Calculated properties

compound & space group & functional & result \\
\hline
GdAu₂Si₂ & I4/mmm, #139 & DFT-r2SCAN & reflectivity at 450 nm 49 %; reflectivity at 550 nm 52 %; reflectivity at 633 nm 50 %; reflectivity at 650 nm 50 % \\
LiCa₃P₂H & Pnma, #62 & DFT-r2SCAN & P 3p electron count per atom (filled states) 5.0; phosphorus 3p band centre (filled states only, valence band top at zero) -1.21 eV; H 1s electron count per atom (filled states) 1.6; hydrogen 1s band centre (filled states only, valence band top at zero) -3.51 eV \\
C12H19NNiSi & P-1 & r²SCAN+rVV10 & elastic modulus c45 1.1 GPa; elastic modulus c46 1.2 GPa; elastic modulus c56 -1.3 GPa \\
ScPSe₃S & P-1, #2 & r²SCAN+rVV10 & m*_DOS,h 2.0 mₑ; effective density of states in the valence band at 300 K 7e+19 per cm³; energy separation ΔE to the next valence band 0.32 eV \\